Computed values

Calculations on InSc2Y3N6 in Cm, #8 ([100], [010] shear strain component = +1.5%) with DFT-PBEsol yield an average distance from each atom to its closest neighbor of 2.291 Å, a shortest N nearest-neighbour distance of 2.256 Å and a maximum first-shell bond length around nitrogen of 2.438 Å. Calculations on Ni2Pd2GeSi3 in Pm, #6 ([010], [100] shear strain component = +3%) with DFT-PBE yield an average distance from each atom to its closest neighbor of 2.355 Å, a shortest Pd nearest-neighbour distance of 2.403 Å and a maximum first-shell bond length around palladium of 2.904 Å. Calculations on ordered SnS0.5Se1.5 in P-3m1, #164 (at the lattice parameters of W2SSe3) with PBE+D3(BJ) yield an average distance from each atom to its closest neighbor of 2.681 Å and an average distance from the Sn site to its 6 nearest neighbors of 2.797 Å. With DFT-PBE, we obtain for CoSbO4 in I-4m2 (+1.6% biaxial strain in the (100) plane, other dimensions held) an average distance from each atom to its closest neighbor of 1.952 Å, a shortest Co nearest-neighbour distance of 1.906 Å and a maximum first-shell bond length around cobalt of 2.023 Å. Calculations on Hg8S4Te3Se in P3m1, #156 (at the lattice parameters of Cd8S4Te3Se) with DFT-PBE yield an average distance from each atom to its closest neighbor of 2.631 Å and an average distance from the Hg site to its 4 nearest neighbors of 2.701 Å. Calculations on Sc7Mg in P-6m2, #187 ((0001) plane strained biaxially by +2.4%, remaining dimensions unchanged) with DFT (LDA) yield an average distance from each atom to its closest neighbor of 3.139 Å, a shortest Mg nearest-neighbour distance of 3.160 Å and a maximum first-shell bond length around magnesium of 3.282 Å. Calculations on a 2D form of zinc oxide (ZnO) with DFT-PBE yield an average distance from each atom to its closest neighbor of 2.020 Å, an out-of-plane distance between the outermost atoms of 0.001 Å, an a-axis lattice constant of 2.856 Å and an average distance from the Zn site to its 4 nearest neighbors of 2.020 Å. With DFT-PBEsol, we obtain for Ga3Pt2 in P-3m1, #164 (at the lattice parameters of Pt2Al3) an average distance from each atom to its closest neighbor of 2.503 Å and a d_avg (Ga site to first-shell neighbours) of 2.747 Å.